{"compound": "B2 CoAl", "space_group": "Pm-3m", "method": "DFT (PBE)", "DOS within ~0.2 eV of E_F [states/eV per atom]": 0.440, "average band velocity magnitude at E_F [10⁵ m/s]": 3.130}
{"compound": "orthorhombic PtSi", "space_group": "Pnma", "system": "+1.2% shear strain between [100] and [001]", "method": "DFT (PBEsol)", "DOS within ~0.2 eV of E_F [states/eV per atom]": 0.225, "total energy per atom referenced to zero strain [meV atom⁻¹]": 0.638, "shearing stress [GPa]": 1.167}
{"compound": "Hg2SnSe2Te", "space_group": "P3m1", "system": "at 1.5 GPa", "method": "WC", "DOS within ~0.2 eV of E_F [states/eV per atom]": 0.258}
{"compound": "In2PN", "space_group": "P4/mmm", "method": "optB88-vdW", "DOS within ~0.2 eV of E_F [states/eV per atom]": 0.452, "average band velocity magnitude at E_F [10⁵ m/s]": 4.748}
{"compound": "Ni2PI", "space_group": "P3m1", "method": "DFT (PBEsol)", "DOS within ~0.2 eV of E_F [states/eV per atom]": 0.976, "average band velocity magnitude at E_F [10⁵ m/s]": 2.596}
{"compound": "Ge5C", "space_group": "P3m1", "method": "DFT (PBEsol)", "DOS within ~0.2 eV of E_F [states/eV per atom]": 0.103}
{"compound": "Re3Pd5", "space_group": "Pmm2", "method": "DFT-LDA", "DOS within ~0.2 eV of E_F [states/eV per atom]": 0.783}
{"compound": "Ru2Co", "space_group": "C2/c", "system": "on the lattice of Ru2Rh", "method": "DFT-LDA", "DOS within ~0.2 eV of E_F [states/eV per atom]": 1.165, "spin polarization around the Fermi energy [%]": -7.06}